YbNiPtAs$_2$ (space group Cmme), SL with (m, n) = (1, 1) / HSE06 / theoretical band gap 0.00 eV
BaSrCaIn$_2$Sb$_4$ (space group Cm), SL with (m, n) = (1, 1) / MACE-MPA-0 (machine-learned potential) / bulk modulus 28 GPa
ordered Cs$_{2.5}$K$_{0.5}$Sb (space group P$\bar{6}$m2) / r²SCAN / density 3.653 g/cm³ / mean distance to the nearest neighbour 3.836 Å / lattice constant a 6.469 Å / lattice constant c 11.88 Å / mean distance from Sb to its 11 nearest neighbours 4.043 Å
ReGaSi (space group P4/nmm) / BLYP (remark: doubtful: the gap is so narrow that the bands may be inverted) / hole mass (harmonic mean over directions) 0.267 m_e
BaNi$_2$Ga (space group R$\bar{3}$m) / optPBE-vdW / density of states within about 0.4 eV of the Fermi level 0.690 states/eV per atom
Mo$_4$C$_3$ (space group R$\bar{3}$m) / r²SCAN / energy of formation 0.00 eV per atom
Ni$_4$CuAgPb$_2$ (space group P2$_1$/m), SL with (m, n) = (2, 2) / PBEsol / density of states within about 0.4 eV of the Fermi level 0.612 states/eV per atom
K2CeI5Br (space group Cm) / MACE-MPA-0+D3(BJ) (machine-learned potential) / energy of formation -1.67 eV per atom
Heusler FeCo$_2$Ge (space group Fm$\bar{3}$m) / HISS / theoretical band gap 0.00 eV
CdHgOTe (space group I212121), 1 + 1 superlattice / SevenNet-l3i5 (machine-learned potential) (remark: doubtful: it relaxed to a cell whose proportions differ from the given one's by over 8%) / volume 25.2 Å³ per atom
K6OSeS (space group P3m1), 1 + 1 superlattice / HSE06+BSE / median energy of the optical transitions 5.220 eV
SrAlBi$_2$ (space group P4/mmm) / PET-MAD-S 1.6 (machine-learned potential) / volume 29.4 Å³ per atom
Cs$_2$LuScTe$_4$ (space group R$\bar{3}$m), SL with (m, n) = (2, 2) / r2SCAN+D3(BJ) / volume 36.5 Å³ per atom
Zr$_6$MnInBi (space group P$\bar{6}$) / WC / density of states within about 0.4 eV of the Fermi level 1.098 states/eV per atom
YGe$_2$ (space group P6/mmm) / mBEEF / density of states within about 0.4 eV of the Fermi level 0.440 states/eV per atom
Y$_4$CdPdAg$_2$ (space group P4/nmm), SL with (m, n) = (2, 2) / r²SCAN / volume 23.7 Å³ per atom